First-principles data

## cubic KAlO2
DFT-r2SCAN results
electronic permittivity: 2.49
lowest optical vibration at Γ: -177 cm⁻¹
highest vibration at Γ, with the longitudinal shift: 1024 cm⁻¹

## Li2PoO3 (C2/m, monoclinic)
DFT-r2SCAN results
electronic permittivity: 4.83
lowest optical vibration: -216 cm⁻¹
highest vibration at Γ, with the longitudinal shift: 592 cm⁻¹

## K2UZrO6 (Fm-3m)
DFT-PBEsol results
electronic permittivity: 5.03
lowest optical vibration at Γ: 69 cm⁻¹
highest vibration at Γ, with the longitudinal shift: 828 cm⁻¹
largest principal Born charge of Zr: 7.35 e
largest principal refractive index: 2.24

## Cs2AgBiI6 (I4/m, tetragonal)
DFT-r2SCAN results
electronic permittivity: 5.67

## Na3TlF6 (P2_1/c, monoclinic)
DFT-r2SCAN results
electronic permittivity: 2.13
lowest optical vibration at Γ: -43 cm⁻¹
highest vibration at Γ, with the longitudinal shift: 488 cm⁻¹

## sulvanite-type Cu3NbSe4
DFT-r2SCAN results
electronic permittivity: 7.19

## Mg6SbPN2 (Imm2, orthorhombic)
DFT-r2SCAN results
electronic permittivity: 8.87
lowest optical vibration at Γ: -34 cm⁻¹
highest vibration at Γ, with the longitudinal shift: 585 cm⁻¹

## scheelite SrWO4 (I4_1/a, tetragonal)
DFT-r2SCAN results
electronic permittivity: 3.34
lowest optical vibration at Γ: 75 cm⁻¹
highest vibration at Γ, with the longitudinal shift: 933 cm⁻¹
mean frequency of the polar vibrations: 166 cm⁻¹

## KTh2N3 (Immm)
DFT-PBEsol results
electronic permittivity: 7.63
lowest optical vibration at Γ: -156 cm⁻¹
highest vibration at Γ, with the longitudinal shift: 563 cm⁻¹

## LuIn2F9 (C2/c)
DFT-r2SCAN results
electronic permittivity: 1.93
lowest optical vibration at Γ: 38 cm⁻¹
highest vibration at Γ, with the longitudinal shift: 596 cm⁻¹

## PbI2 (P-3m1, trigonal)
DFT (LDA) results
electronic permittivity: 7.02
lowest optical vibration at Γ: 66 cm⁻¹
highest vibration at Γ, with the longitudinal shift: 126 cm⁻¹
expt.: electronic permittivity = 5.9 (2H, along c)

## Ba3Sc2O6 (I4/mmm, tetragonal)
DFT-r2SCAN results
electronic permittivity: 3.99
lowest optical vibration at Γ: 68 cm⁻¹
highest vibration at Γ, with the longitudinal shift: 680 cm⁻¹
mean frequency of the polar vibrations: 161 cm⁻¹